First-principles data

Crystal & Symmetry & Case & Functional & WF [eV] \\
\hline
cubic MgO$_8$Ti$_4$ & #216 & (001)-oriented surface, 8.4 Å film & PBEsol & 3.34 \\